DFT results

the gas-phase dissociative ionization e⁻ + GeF(hmds) → GeF + hmds⁺ (rearranged) + 2 e⁻, hmds: bis(trimethylsilyl)amido; r2SCAN-D4//ωB97X-D3(BJ) (remark: not checked against measurements); thermochemical threshold energy at 0 K 9.66 eV
e⁻ + Ni(OH)(hexafluoroacetylacetonate) → Ni(OH) + rearranged hexafluoroacetylacetonate⁺ + 2 e⁻ in the gas phase, hfac: hexafluoroacetylacetonato; ωB97M-V//ωB97X-D3(BJ) (remark: not checked against measurements); thermochemical threshold energy at 0 K 14.31 eV
gas-phase dissociative ionization e⁻ + BMe2(CH2Ph) → BMe2⁺ + CH2Ph + 2 e⁻; ωB97M-V//ωB97X-D3(BJ) (remark: not checked against measurements); thermochemical threshold energy at 0 K 9.84 eV
gas-phase CO⁺ formation via e⁻ + Mn(CF₃)(CO)₄ → Mn(CF₃)(CO)₃ + CO⁺ + 2e⁻; ωB97M-V//ωB97X-D3(BJ) (remark: not checked against measurements); thermochemical threshold energy at 0 K 15.53 eV